Simulation summary

Calculations on Hg substituting for Sn (Hg_{Sn}) in rutile tin dioxide (P4₂/mnm, No. 136) (charge -1, spin 1/2, about C2h symmetry, nucleus: Sn with 6 O at 2.03 to 2.08 Å, 3.74 Å from the atom with the most spin, mean of 4 alike) with HSE06 (remark: rough, as it's sensitive to the k-mesh; the isotropic part lacks core polarization) yield a smallest-magnitude principal value of the ¹¹⁹Sn hyperfine tensor of 30.8 MHz, an intermediate-magnitude principal value of the ¹¹⁹Sn hyperfine tensor of 43.5 MHz and a largest-magnitude principal value of the ¹¹⁹Sn hyperfine tensor of 44.4 MHz. With HSE06, we obtain for Sn substituting for Ga neighboring a N monovacancy (Sn_{Ga}–V_{N}) in alpha-gallium nitride (charge +1, spin 1/2, about C1 symmetry, nucleus: Sn with 3 N at 2.10 to 2.13 Å, part of the defect, 3.04 Å from the atom with the most spin) (remark: the isotropic part lacks core polarization) a smallest-magnitude principal value of the ¹¹⁹Sn hyperfine tensor of -1079 MHz, an intermediate-magnitude principal value of the ¹¹⁹Sn hyperfine tensor of -1123 MHz and a largest-magnitude principal value of the ¹¹⁹Sn hyperfine tensor of -1461 MHz.